DFT results

We ran r²SCAN-D4//ωB97X-D3(BJ) on the gas-phase dissociative electron attachment e⁻ + SiMe3(CH2Ph) → SiMe3⁻ + CH2Ph (remark: not checked against measurements) and found that its thermochemical onset at 0 K is 2.41 eV.
We ran PBEsol ΔSCF on r²SCAN+rVV10 geometries on an N atom (in C12H31N4W; bonded to C and W; N-C 1.45 Å, N-W 1.76 Å) of reacted W(NtBu)2(NMe2)2 (turned into C12H31N4W (with H from the slab, on O)) on α-quartz SiO2(0001) with 9.7 geminal silanols per nm² (coverage 0.70 per nm²) (remark: its lab check passed, but had no case like this; other products may be lower) and found that its N 1s XPS peak position on a binding-energy scale zeroed at the adsorbate-free surface's vacuum level and calibrated with one measured line is 402.81 eV.
We ran PBEsol on the aluminum vacancy at the aluminum-terminated (101) face of Al3Nb in the D022 structure (ideal cut, lowest-energy termination) (remark: not checked against measurements; this ideal face wouldn't be stable in equilibrium) and found that its E_f^eff at 300 °C (relative to stoichiometric bulk) is -0.41 eV.
When the reaction InCp → C5H4In* + H* (by C-H scission; InCp = (cyclopentadienyl)indium) on bare molybdenum(110) (1.12 nm² cell, gas at 10 Pa) is calculated with transition-state theory on optB88-vdW//r²SCAN+rVV10 (remark: r2SCAN+rVV10 missed its lab check on sticking probabilities; a higher saddle may lie on the way; with estimated vibrations), the log10 of the back-reaction rate constant in s⁻¹ at 250 °C is 4.8 and the log10 of the reactive sticking probability at 250 °C is 0.0.
We ran r²SCAN-D4//ωB97X-D3(BJ) on the gas-phase dissociative ionization e⁻ + MoCp(allyl) → MoCp⁺ + allyl + 2 e⁻ (remark: not checked against measurements; a ground state's spin is unsure) and found that its thermochemical onset at 0 K is 9.36 eV.
We ran optB88-vdW//rev-vdW-DF2 on the reaction Co(CO)4(gas) + 2 SiH3N(CH3)2(gas) ⟶ CoSi2(solid) + 2 CH3NCH2(gas) + 4 CO(gas) + 4 H2(gas) (remark: this method missed its lab check, putting depositions too far uphill) and found that its ΔE_rxn (electronic) is 3.78 eV, its Gibbs free energy of reaction at 200 °C and 1 bar partial pressure of each gas is -1.01 eV, its Gibbs free energy of reaction at 300 °C and 1 bar partial pressure of each gas is -1.87 eV and its Gibbs free energy of reaction at 400 °C and 1 bar partial pressure of each gas is -2.73 eV.
We ran ωB97X-D3(BJ) on an intermediate of the gas-phase ligand exchange RuCl4 + BH3 → RuHCl3 + BH2Cl (singlet, with both the old and the new bonds) (remark: a ground state's spin is unsure) and found that its relative entropy at 298 K and 1 bar (vs. separated reactants) is -144.0 J/(mol K).
When a surface Ni atom (bonded to 6 Al and 4 Ni, and to C of the adsorbate; 0.1 Å above the adsorbate-free surface's top heavy atom) beside intact adsorbed Co(CO)3(NO) on bare NiAl(110) surface (coverage 1.08 per nm²) is calculated with PBEsol ΔSCF on r²SCAN+rVV10 geometries (remark: its lab check passed, but had no case like this), the Ni 2p3/2 core-level binding energy relative to E_F (calibrated against one experimental peak) is 853.16 eV and the Ni 2p3/2 relative binding energy (substrate line set to zero) is 0.29 eV.